Relaxed structures from a DFT study of Se on S's site in free-standing monolayer GeS (puckered)

They can include metastable forms and reference structures, such as a clean host or a free molecule. Learned potentials proposed many of the starting structures, and made any amorphous part.

A slab (Ge50S49Se, charge +1, net moment 1 μB), relaxed in rev-vdW-DF2:
100
Lattice="18.3517 0 0 0 21.881 0 0 0 19" pbc="T T F"
Ge 0.204 21.547 7.491
Ge 3.766 21.589 7.735
S 1.904 19.909 8.031
Ge 7.367 -0.001 8.052
Ge 3.705 17.35 8.119
Ge 11.051 0.067 8.173
S 1.746 3.029 8.242
Ge 7.329 4.462 8.237
Ge 7.391 17.436 8.184
Ge 18.323 17.392 8.178
S 5.59 20.109 8.235
Ge 14.773 0.179 8.283
S 5.416 2.868 8.261
Ge 11.021 4.409 8.297
Ge 14.709 4.367 8.342
Ge 3.639 4.592 8.301
Ge 18.215 4.571 8.347
Ge 3.678 13.114 8.327
Ge 7.368 13.133 8.347
Ge 18.33 13.104 8.347
Ge 11.056 17.532 8.251
Ge 14.724 17.514 8.256
S 9.153 2.778 8.407
Ge 7.33 8.743 8.357
Ge 3.652 8.778 8.35
Ge 10.979 8.751 8.385
Ge 14.636 8.813 8.412
Ge 18.313 8.82 8.39
Ge 11.017 13.123 8.364
Ge 14.652 13.106 8.375
S 9.202 20.284 8.37
S 12.936 20.352 8.406
S 12.86 2.745 8.545
S 1.819 15.788 8.473
S 5.559 15.776 8.495
S 9.245 15.859 8.538
S 16.692 20.424 8.475
S 5.475 7.107 8.593
S 9.146 7.084 8.6
S 12.818 7.128 8.6
S 1.802 7.158 8.605
S 16.476 7.194 8.636
S 1.828 11.484 8.599
S 5.526 11.5 8.592
S 9.191 11.488 8.618
S 12.821 11.464 8.641
S 16.487 11.471 8.625
S 16.482 15.8 8.555
S 12.893 15.918 8.583
S 16.583 2.737 8.671
Ge 1.262 1.089 9.453
S 3.471 0.432 10.036
S 7.197 0.587 10.395
S 10.963 0.548 10.549
S 3.682 18.044 10.456
S 0.036 18.059 10.517
S 7.348 18.098 10.519
Ge 1.873 19.667 10.476
Ge 5.287 2.191 10.553
S 7.266 4.816 10.636
S 11.046 18.187 10.58
S 14.781 18.228 10.587
Ge 5.509 19.715 10.641
S 14.702 0.562 10.674
S 3.624 4.9 10.675
S 10.971 4.868 10.674
S 14.65 4.95 10.691
S 18.325 4.975 10.723
S 3.676 9.318 10.713
S 7.327 9.29 10.717
S 3.681 13.691 10.678
S 7.375 13.711 10.704
S 11.034 13.727 10.719
S 14.666 13.684 10.732
S 18.349 13.68 10.701
Ge 9.176 19.785 10.747
Ge 9.08 2.188 10.751
S 10.976 9.266 10.755
S 14.646 9.308 10.786
S 18.343 9.324 10.76
Ge 16.662 19.809 10.816
Ge 12.906 19.85 10.766
Ge 12.805 2.161 10.9
Ge 9.113 6.47 10.945
Ge 12.793 6.552 10.948
Ge 1.842 15.325 10.875
Ge 5.529 15.339 10.882
Ge 16.511 15.318 10.933
Ge 9.202 15.373 10.915
Ge 5.47 6.504 10.952
Ge 1.812 6.588 10.965
Ge 16.485 6.606 10.996
Ge 5.513 10.949 10.956
Ge 9.159 10.922 10.98
Ge 12.799 10.93 11.008
Ge 1.842 10.961 10.969
Ge 16.491 10.954 10.998
Ge 12.862 15.361 10.954
Ge 16.408 2.374 11.064
Se 0.118 0.933 11.509

A slab (Ge50S49Se), relaxed in rev-vdW-DF2:
100
Lattice="18.3517 0 0 0 21.881 0 0 0 19" pbc="T T F"
Ge 7.338 8.759 8.141
Ge 11.013 8.759 8.141
Ge 3.664 13.135 8.146
Ge 7.337 13.132 8.133
Ge 11.014 13.132 8.133
Ge 14.688 13.135 8.147
Ge 3.674 0.019 8.23
Ge 7.342 0.007 8.195
Ge 11.01 0.007 8.195
Ge 14.678 0.019 8.231
Ge 0 4.365 8.241
Ge 3.668 4.374 8.204
Ge 7.342 4.383 8.183
Ge 11.011 4.383 8.183
Ge 14.684 4.374 8.205
Ge 0 8.743 8.167
Ge 3.662 8.748 8.159
Ge 14.69 8.748 8.158
Ge 0 13.136 8.154
Ge 0 17.527 8.193
Ge 3.673 17.515 8.176
Ge 7.34 17.511 8.16
Ge 11.011 17.51 8.16
Ge 14.679 17.516 8.177
Ge 0 0.007 8.293
S 5.511 2.745 8.447
S 9.176 2.745 8.432
S 12.842 2.744 8.448
S 1.831 7.104 8.424
S 5.504 7.118 8.398
S 9.176 7.124 8.391
S 12.848 7.119 8.397
S 16.521 7.104 8.423
S 1.832 11.494 8.391
S 5.498 11.494 8.376
S 9.176 11.494 8.367
S 12.853 11.495 8.376
S 16.52 11.494 8.391
S 1.831 15.882 8.409
S 5.507 15.869 8.389
S 9.176 15.87 8.384
S 12.845 15.869 8.389
S 16.52 15.883 8.409
S 9.176 20.246 8.423
S 5.506 20.252 8.44
S 12.846 20.253 8.441
S 1.839 2.731 8.497
S 16.512 2.731 8.497
S 1.844 20.25 8.461
S 16.508 20.25 8.462
S 7.347 4.955 10.534
S 11.005 4.956 10.534
S 0 9.313 10.521
S 3.671 9.314 10.512
S 7.341 9.32 10.497
S 11.011 9.32 10.496
S 14.681 9.314 10.512
S 0 13.679 10.514
S 3.671 13.679 10.506
S 7.342 13.671 10.493
S 11.01 13.671 10.492
S 14.681 13.679 10.507
S 3.689 18.028 10.54
S 7.346 18.037 10.525
S 11.005 18.037 10.525
S 14.663 18.028 10.541
S 7.354 0.55 10.554
S 10.997 0.55 10.555
S 3.707 0.563 10.592
S 14.645 0.562 10.594
S 0 4.941 10.588
S 3.685 4.959 10.554
S 14.667 4.96 10.555
S 0 18.051 10.562
Ge 5.506 10.956 10.737
Ge 9.176 10.96 10.728
Ge 12.846 10.956 10.737
Ge 5.51 15.313 10.745
Ge 9.176 15.308 10.741
Ge 12.842 15.314 10.746
Se 0 0.512 10.803
Ge 5.537 2.196 10.807
Ge 9.176 2.196 10.791
Ge 12.815 2.196 10.808
Ge 1.841 6.589 10.79
Ge 5.518 6.601 10.764
Ge 9.176 6.598 10.756
Ge 12.833 6.602 10.763
Ge 16.511 6.589 10.79
Ge 1.836 10.953 10.751
Ge 16.516 10.953 10.751
Ge 1.837 15.315 10.762
Ge 16.515 15.315 10.763
Ge 1.852 19.669 10.808
Ge 5.515 19.673 10.791
Ge 9.176 19.678 10.776
Ge 12.836 19.673 10.791
Ge 16.5 19.67 10.808
Ge 1.927 2.254 10.867
Ge 16.425 2.254 10.867

A slab (Ge50S49Se, charge -1, net moment 1 μB), relaxed in r2SCAN+rVV10:
100
Lattice="17.6653 0 0 0 23.0312 0 0 0 19" pbc="T T F"
Ge 3.528 9.138 8.147
Ge 7.066 9.149 8.135
Ge 10.601 9.149 8.129
Ge 14.142 9.138 8.139
Ge 0.003 4.51 8.208
Ge 3.534 4.521 8.178
Ge 7.067 4.531 8.159
Ge 10.598 4.53 8.152
Ge 14.136 4.52 8.168
Ge 0.002 9.134 8.15
Ge 0.002 13.755 8.166
Ge 3.531 13.753 8.165
Ge 7.065 13.753 8.155
Ge 10.601 13.753 8.15
Ge 14.139 13.755 8.157
Ge 7.066 18.348 8.182
Ge 10.601 18.347 8.177
Ge 14.132 18.35 8.187
Ge 0.002 18.359 8.201
Ge 3.538 18.35 8.196
Ge 7.067 22.945 8.187
Ge 10.6 22.944 8.182
Ge 3.533 22.958 8.222
Ge 14.136 22.955 8.212
Ge 0.001 22.943 8.261
S 8.834 7.549 8.444
S 12.367 7.546 8.445
S 1.775 2.921 8.542
S 5.308 2.93 8.496
S 8.834 2.931 8.478
S 12.36 2.93 8.486
S 15.894 2.921 8.535
S 1.765 7.533 8.47
S 5.301 7.545 8.452
S 15.904 7.532 8.466
S 1.766 12.151 8.471
S 5.297 12.15 8.462
S 8.833 12.15 8.453
S 12.371 12.152 8.454
S 15.903 12.15 8.465
S 5.302 16.744 8.493
S 8.833 16.747 8.484
S 12.367 16.743 8.484
S 1.766 16.756 8.504
S 15.904 16.754 8.498
S 1.776 21.347 8.542
S 8.834 21.344 8.495
S 15.894 21.345 8.535
S 5.299 21.353 8.519
S 12.369 21.351 8.511
S 7.068 9.846 10.445
S 10.602 9.847 10.44
S 14.134 9.842 10.448
S 3.57 0.641 10.531
S 7.083 0.626 10.493
S 10.588 0.626 10.487
S 14.097 0.641 10.52
S 0.001 5.245 10.503
S 3.546 5.26 10.476
S 7.072 5.256 10.459
S 10.597 5.255 10.453
S 14.122 5.261 10.467
S 0.001 9.841 10.457
S 3.534 9.839 10.456
S 0.002 14.438 10.481
S 3.535 14.436 10.481
S 7.069 14.433 10.469
S 10.6 14.435 10.465
S 14.133 14.438 10.473
S 0.001 19.042 10.521
S 3.547 19.031 10.512
S 7.072 19.039 10.495
S 10.597 19.038 10.491
S 14.122 19.029 10.503
Se 0 0.6 10.715
Ge 5.335 2.236 10.81
Ge 8.837 2.236 10.791
Ge 12.336 2.238 10.8
Ge 1.773 6.854 10.786
Ge 5.312 6.863 10.766
Ge 8.836 6.858 10.758
Ge 12.357 6.862 10.759
Ge 15.894 6.853 10.782
Ge 1.769 11.439 10.776
Ge 5.299 11.442 10.769
Ge 8.835 11.444 10.76
Ge 12.368 11.444 10.76
Ge 15.9 11.44 10.772
Ge 1.769 16.035 10.808
Ge 5.304 16.034 10.798
Ge 8.835 16.032 10.79
Ge 12.365 16.035 10.79
Ge 15.899 16.035 10.803
Ge 1.779 20.629 10.844
Ge 5.308 20.637 10.825
Ge 8.836 20.641 10.805
Ge 12.361 20.634 10.817
Ge 15.887 20.629 10.838
Ge 1.865 2.299 10.871
Ge 15.799 2.301 10.864

A slab (Ge50S49Se, charge -1, net moment 1 μB), relaxed in rev-vdW-DF2:
100
Lattice="18.3517 0 0 0 21.881 0 0 0 19" pbc="T T F"
Ge 7.34 8.745 8.138
Ge 11.014 8.745 8.136
Ge 14.692 8.732 8.15
Ge 7.338 13.115 8.145
Ge 11.015 13.114 8.145
Ge 0.002 4.342 8.218
Ge 3.671 4.354 8.185
Ge 7.344 4.363 8.165
Ge 11.01 4.361 8.163
Ge 14.685 4.351 8.182
Ge 0.003 8.728 8.159
Ge 3.664 8.733 8.15
Ge 0.001 13.119 8.162
Ge 3.665 13.118 8.154
Ge 14.69 13.118 8.156
Ge 0.001 17.504 8.198
Ge 3.675 17.491 8.179
Ge 7.342 17.483 8.168
Ge 11.011 17.484 8.169
Ge 14.679 17.492 8.183
Ge 3.678 21.87 8.211
Ge 7.345 21.858 8.186
Ge 11.009 21.859 8.188
Ge 14.676 21.871 8.217
Ge 0.001 21.859 8.269
S 5.513 2.731 8.441
S 9.176 2.73 8.432
S 12.841 2.729 8.441
S 1.833 7.095 8.423
S 5.506 7.109 8.401
S 9.177 7.116 8.396
S 12.849 7.109 8.397
S 16.523 7.095 8.422
S 1.832 11.483 8.41
S 5.499 11.483 8.398
S 9.177 11.482 8.39
S 12.855 11.484 8.398
S 16.521 11.483 8.411
S 5.509 15.849 8.414
S 9.177 15.85 8.414
S 1.832 15.867 8.433
S 12.845 15.85 8.416
S 16.521 15.867 8.435
S 5.51 20.23 8.448
S 9.178 20.225 8.44
S 1.843 2.716 8.487
S 16.514 2.715 8.488
S 1.846 20.229 8.466
S 12.844 20.231 8.453
S 16.506 20.23 8.469
S 7.353 0.538 10.549
S 3.686 4.943 10.541
S 7.349 4.941 10.522
S 11.008 4.94 10.52
S 14.669 4.943 10.537
S 0.002 9.294 10.519
S 3.671 9.296 10.511
S 7.341 9.302 10.5
S 11.014 9.301 10.499
S 14.683 9.294 10.511
S 0.002 13.664 10.528
S 3.671 13.664 10.52
S 7.342 13.653 10.511
S 11.012 13.652 10.511
S 14.683 13.662 10.522
S 3.69 18.017 10.547
S 7.348 18.022 10.538
S 11.006 18.022 10.539
S 10.998 0.539 10.553
S 3.708 0.551 10.578
S 14.648 0.552 10.584
S 0.001 4.924 10.57
S 0.001 18.041 10.571
S 14.664 18.016 10.551
Se 0.003 0.499 10.784
Ge 5.537 2.179 10.808
Ge 9.175 2.178 10.798
Ge 12.817 2.177 10.809
Ge 1.841 6.565 10.792
Ge 5.52 6.578 10.77
Ge 9.179 6.575 10.765
Ge 12.836 6.579 10.766
Ge 16.512 6.565 10.791
Ge 1.836 10.927 10.773
Ge 5.506 10.931 10.762
Ge 9.178 10.933 10.755
Ge 12.849 10.93 10.761
Ge 16.517 10.926 10.773
Ge 1.837 15.294 10.792
Ge 5.511 15.291 10.777
Ge 9.177 15.283 10.777
Ge 12.843 15.29 10.778
Ge 16.516 15.293 10.794
Ge 1.853 19.654 10.821
Ge 5.517 19.653 10.807
Ge 9.178 19.655 10.802
Ge 12.837 19.653 10.812
Ge 16.5 19.654 10.824
Ge 1.931 2.236 10.862
Ge 16.427 2.236 10.864

A slab (Ge50S49Se, charge -2), relaxed in rev-vdW-DF2:
100
Lattice="18.3517 0 0 0 21.881 0 0 0 19" pbc="T T F"
S 16.517 3.295 7.759
Ge 0.103 4.569 8.139
Ge 14.586 4.583 8.127
Ge 3.616 4.265 8.338
Ge 7.342 4.333 8.347
Ge 11.067 4.276 8.322
Ge 0.01 8.857 8.437
Ge 14.681 8.86 8.433
Ge 11.039 21.641 8.428
Ge 7.342 8.838 8.463
Ge 3.687 8.875 8.487
Ge 10.995 8.882 8.478
Ge 3.638 21.648 8.466
Ge 7.34 21.739 8.494
S 1.787 2.664 8.617
S 5.512 2.693 8.595
S 9.175 2.696 8.582
S 12.898 2.681 8.58
S 1.857 7.248 8.622
S 5.508 7.198 8.62
S 9.177 7.201 8.618
S 16.522 7.198 8.562
S 12.827 7.258 8.609
Ge 0.005 13.222 8.621
Ge 3.664 13.211 8.63
Ge 11.016 13.203 8.616
Ge 14.685 13.218 8.612
Ge 7.34 17.365 8.632
Ge 15.045 0.163 8.662
Ge 17.939 0.195 8.745
Ge 7.338 13.235 8.658
Ge 14.672 17.548 8.664
Ge 0.007 17.567 8.683
Ge 3.658 17.582 8.684
Ge 11.017 17.558 8.656
S 1.959 19.96 8.744
S 12.726 19.959 8.706
S 1.824 11.555 8.792
S 5.489 11.567 8.797
S 9.186 11.563 8.787
S 12.865 11.552 8.779
S 16.522 11.578 8.782
S 5.552 20.109 8.825
S 9.13 20.105 8.804
S 5.514 15.764 8.883
S 9.171 15.762 8.882
S 1.833 15.911 8.88
S 12.842 15.89 8.854
S 16.521 15.889 8.877
S 16.505 20.094 8.858
Ge 16.451 1.936 10.374
S 14.71 4.931 10.556
S 18.32 4.915 10.565
S 10.998 0.527 10.743
S 3.659 4.941 10.667
S 7.347 4.93 10.688
S 11.035 4.936 10.654
S 3.702 0.536 10.783
S 7.354 0.562 10.803
S 7.342 9.318 10.837
S 14.699 9.3 10.813
S 18.339 9.301 10.817
Ge 9.203 2.177 10.944
Ge 1.78 6.527 10.937
Ge 12.901 6.537 10.925
Ge 16.517 6.535 10.901
Ge 5.496 6.557 10.941
Ge 9.2 6.551 10.938
S 3.67 9.307 10.861
S 11.015 9.314 10.852
S 14.557 0.431 10.995
Ge 1.911 2.221 11.002
Ge 5.506 2.177 10.958
Ge 12.828 2.165 10.96
S 7.343 13.593 11.037
S 11.044 13.649 10.988
S -0.001 13.695 10.986
S 3.639 13.663 11.002
S 14.683 13.694 10.977
S 7.35 17.956 10.994
S 10.947 17.963 11.028
S 14.644 18.038 11.02
S 0.013 18.068 11.046
Ge 1.825 10.929 11.118
Ge 12.861 10.932 11.107
Ge 16.518 10.931 11.109
Ge 5.509 10.954 11.125
Ge 9.175 10.959 11.116
S 3.751 17.952 11.056
Ge 1.886 19.724 11.089
Ge 12.792 19.713 11.056
Se 0.065 0.407 11.241
Ge 1.838 15.341 11.22
Ge 5.507 15.29 11.221
Ge 9.179 15.275 11.22
Ge 12.842 15.336 11.199
Ge 16.515 15.35 11.208
Ge 5.54 19.608 11.195
Ge 9.152 19.616 11.176
Ge 16.501 19.687 11.213
